Simulation summary

[HSE06-D3(BJ)//r2SCAN+rVV10] H-terminated Si0.5Ge0.5(100)-(2×1) with one H per dimer atom, etch step (*Ge)2SiH2 → the surface without it + SiH2(g) (SiH2 leaving; once the site has reacted with 1 H2), Si site with initial bond lengths Si-H 1.49, 1.49 Å and Si-Ge 2.38, 2.38 Å, breaking the 2.38 Å bond, 1.22 nm² cell (remark: r2SCAN+rVV10 missed its lab check on desorption; one random arrangement of the alloy): reaction energy (to the separated products) = 4.54 eV
[rev-vdW-DF2//r2SCAN+rVV10] methylated amorphous SiO2 (a model of SiOCH), with 2.8 Si-CH3 and 1.4 OH per nm², reaction O-H* + Zr(NMe2)4 → O-Zr(NMe2)3* + HNMe2 (Zr(NMe2)4 = tetrakis(dimethylamido)zirconium), 1.45 nm² cell (remark: not checked against measurements; one patch of a glass that a learned potential made; the slab may have a lower form): reaction energy (from the separated reactants to the adsorbed products) = -2.16 eV, reaction energy (from the separated reactants to the separated products) = -1.53 eV, desorption energy of the gaseous product = 0.63 eV
[r2SCAN+rVV10//rev-vdW-DF2] RhH(PF3)4* ⟶ Rh(PF3)4* + H* at the Si-terminated (011) facet of RhSi (MnP structure type, lattice constants b < a < c) (remark: this method puts whole depositions too far uphill): reaction energy (each species adsorbed separately) = -1.16 eV
[r2SCAN on r2SCAN+rVV10 geometries] amorphous-phase InGaZnO4, reaction Zn-O + H2O → Zn-OH + H-O of one molecule with one Zn-O bond, at a single typical bond 1.98 Å long, where the attacked zinc has 4 Zn–O bonds and the leaving oxygen has 3 O–Zn and 1 O–In bonds, the reacting one at 86°, 109° and 114° to the others (remark: the same calculation in r2SCAN+rVV10 missed its lab check on reaction energies; a learned potential made the glass; other bonds change too; the search is unsure in glasses with a metal; the molecule falls apart with no barrier; includes a lasting rearrangement of the glass): reaction energy (from the free gas and the empty glass, negative if favourable) = 0.99 eV
[r2SCAN+rVV10//rev-vdW-DF2] surface reaction WBr5(ads) + Zn(ads) → WBr4(ads) + ZnBr(ads) on W(110) (remark: this method puts whole depositions too far uphill): reaction energy (each species adsorbed separately) = -0.65 eV
[optB88-vdW//rev-vdW-DF2] cleavage of hydrogen from surface-bound CH3C(CH2)NH2, with CH3C(CH2)NH and H both staying adsorbed, on NiSi2(111) terminated by silicon (remark: not checked against measurements): reaction energy (each species adsorbed separately) = -0.38 eV
[optB88-vdW//r2SCAN+rVV10] bare TiN(100), reaction SiMe3(NHSiMe3) → C6H18NSi2* + H* (by C-H scission, with the H going to the surface's N; SiMe3(NHSiMe3) = hexamethyldisilazane), 1.16 nm² cell (remark: not checked against measurements): reaction energy (from the separated reactants to the adsorbed products) = -0.05 eV
[rev-vdW-DF2] *CH2NCH2 → *CH2NCH + *H on t-MoSi2(112) (tetragonal phase, Si-terminated) (remark: not checked against measurements): reaction energy (each species adsorbed separately) = 0.30 eV
[rev-vdW-DF2//r2SCAN+rVV10] clean (111) surface of copper, reaction [C8H20NSi]* + Hf(NMe2)4 → NMe2* + [C8H20NSi]Hf(NMe2)3* (Hf(NMe2)4 = tetrakis(dimethylamido)hafnium) at a full inhibitor layer of butyl(dimethylamino)dimethylsilane (bound by SiMe2(nBu)(NMe2) → SiC8H20N* + ½ H2; 1.3 per nm²), 1.48 nm² supercell (remark: not checked against measurements): reaction energy (from the separated reactants to the adsorbed products) = 0.39 eV
[rev-vdW-DF2] reaction Ni(Cp)* + H* → Ni* + CpH* on Ni-terminated δ-Ni2Si(100) (axes b < a < c) (remark: this method puts whole depositions too far uphill): reaction energy (each species adsorbed separately) = -0.03 eV
[rev-vdW-DF2] the reaction SiH* → H* + Si* on Si-terminated NbSi2(10-12) (remark: not checked against measurements): reaction energy (each species adsorbed separately) = 0.01 eV
[rev-vdW-DF2//r2SCAN+rVV10] amorphous Ta2O5 with 4.7 OH/nm², reaction Ru(acac)3 → Ru(acac)2* + acac* (Ru(acac)3 = tris(acetylacetonato)ruthenium), 1.27 nm² supercell (remark: not checked against measurements; one patch of a glass that a learned potential made; other bonds change too; the slab has a lower form): reaction energy (from the separated reactants to the adsorbed products, with the surface annealed) = 0.29 eV
[r2SCAN+rVV10] clean (0001) surface of ruthenium, reaction Ru(PhEt)(Et-chd) → Ru(PhEt)* + Et-chd* (Ru(PhEt)(Et-chd) = (1-ethyl-1,4-cyclohexadiene)(ethylbenzene)ruthenium) at a full inhibitor layer of butanal (bound by butanal → C4H7O* + ½ H2; 3.8 per nm²), less one molecule per cell,, 1.57 nm² supercell (remark: not checked against measurements; a spectator ligand has slipped on or left its metal; the inhibitors move aside, over an unknown barrier): reaction energy (from the separated reactants to the adsorbed products) = -1.25 eV
[r2SCAN+rVV10//rev-vdW-DF2] SiH2I2* dissociation into SiHI2* and H* on the Si-terminated C49-TiSi2(021) surface (a < c < b) (remark: not checked against measurements; the surface itself rearranges): reaction energy (each species adsorbed separately) = -1.37 eV
[RPBE//rev-vdW-DF2] reaction Al(CH3)3* → Al(CH3)2* + CH3* on Al-terminated θ-CuAl2(001) precovered with 15.7 Al per nm², surface cell area 1.46 nm² (remark: this method puts whole depositions too far uphill; the surface itself rearranges; an adsorbed state may be short-lived): reaction energy (each species adsorbed separately) = -0.63 eV
[r2SCAN+rVV10] amorphous Al2O3 with 7.2 OH/nm², reaction O-H* + IMe → O* and (IMe·H)* (IMe = 1,3-dimethylimidazol-2-ylidene), 1.11 nm² supercell (remark: not checked against measurements; one patch of a glass that a learned potential made; the slab has a lower form): reaction energy (from the separated reactants to the adsorbed products) = -1.79 eV
[r2SCAN+rVV10] amorphous TiO2 with 4.1 OH per nm², reaction OH* + BuSH → SBu* + H2O (BuSH = butanethiol), 1.46 nm² cell (remark: not checked against measurements; one patch of a glass that a learned potential made): reaction energy (from the separated reactants to the adsorbed products) = -0.81 eV, reaction energy (from the separated reactants to the separated products) = -0.07 eV, desorption energy of the gaseous product = 0.74 eV
[r2SCAN+rVV10//rev-vdW-DF2] ALD surface step H2* + Cl* → HCl* + H* on Rh(111) with 7.0 nm⁻² of preadsorbed Cl, surface cell area 1.01 nm² (remark: not checked against measurements; the slab's lower magnetic state isn't used): reaction energy (each species adsorbed separately) = -0.24 eV
[r2SCAN+rVV10//rev-vdW-DF2] scission of surface-bound CCC(C)O into surface-bound CCO and C2 on Mo(110) (remark: not checked against measurements): reaction energy (each species adsorbed separately) = -0.86 eV
[HSE06-D3(BJ)//r2SCAN+rVV10] NH2/NH-terminated amorphous Si3N4 (4.3 NH2/nm², 4.3 NH/nm²), reaction N-H* + Mo(NtBu)2(NMe2)2 → N-Mo(NtBu)2(NMe2)* + HNMe2 (Mo(NtBu)2(NMe2)2 = bis(tert-butylimido)bis(dimethylamido)molybdenum) at a full inhibitor layer of acetic acid (bound by AcOH + NH2* → C2H3O2* + NH3; 4.3 per nm²), less one molecule per cell,, 1.16 nm² supercell (remark: not checked against measurements; its edge-sharing tetrahedra may be unusually reactive; one patch of a glass that a learned potential made; the separated products may be too high; the slab has a lower form): reaction energy (from the separated reactants to the separated products) = -0.40 eV
[rev-vdW-DF2] bond cleavage in Mo(NH)(PF3)* yielding MoN(PF3)* and H* on the Mo/N-terminated (001) facet of β-phase Mo2N (remark: this method puts whole depositions too far uphill): reaction energy (each species adsorbed separately) = 0.24 eV
[optB88-vdW//rev-vdW-DF2] surface reaction CH3CH(CH3)NCHCNC(CH2)CH2(ads) + O(ads) → CH3CH(CH2)NCHCNC(CH2)CH2(ads) + OH(ads) on Ni(111) (remark: not checked against measurements): reaction energy (each species adsorbed separately) = 0.45 eV
[r2SCAN+rVV10] Si(100) 2×1 with both atoms of every dimer bearing one H, etch step (*Si)2(*SiH)SiH + Br2(g) → (*Si)2(*SiH)SiBr + HBr(g) (Br2 replacing H), 1.18 nm² surface cell (remark: not checked against measurements; other bonds change too): reaction energy (from the separated reactants to the separated products) = -1.97 eV, reaction energy (from the separated reactants to the adsorbed products, before desorption) = -2.17 eV, desorption energy of the gaseous product = 0.20 eV
[optB88-vdW//rev-vdW-DF2] the reaction SiHCl* → SiH* + Cl* on Si-terminated ZrSi2(021) (axes c < a < b) (remark: not checked against measurements): reaction energy (each species adsorbed separately) = -0.74 eV